DFT results

According to DFT-PBEsol, Fe3Au2 [P4/mmm, no. 123] (remark: without LO-TO splitting) has a highest optical phonon frequency at Γ of 265 cm^-1.